Simulation summary

Compound; Space group; Method; Remark; Energy relative to the composition-weighted average of InGa2Al3N6 and ScGa2Al3N6 in their Cm forms [meV atom⁻¹]
ScInGa4Al6N12; P1; DFT (LDA); doubtful: it includes the strain energy of another functional's geometry; -1.723